DFT results

monoclinic ordered In0.75Al0.25N (Cm, No. 8), +1.5% biaxial strain parallel to (001)
functional: TPSS
remark: doubtful: the gap is so narrow that the bands may be inverted
hole effective mass mh* harmonically averaged over directions: 0.126 m_0

trigonal SnSiSSe3 (P3m1, No. 156)
functional: DFT (PBE)
hole effective mass mh* harmonically averaged over directions: 0.533 m_0

orthorhombic RbAg2I3 (Cmcm, No. 63)
functional: DFT (PBEsol)
hole effective mass mh* harmonically averaged over directions: 0.652 m_0
G_VRH: 5.95 GPa
VRH Young's modulus: 15.45 GPa
ν_VRH: 0.299
aggregate compressional wave velocity VP: 2.020 km/s

rhombohedral In2GaAlO6 (R3, No. 146), +3% biaxial strain parallel to (0001)
functional: r²SCAN+D4
hole effective mass mh* harmonically averaged over directions: 1.780 m_0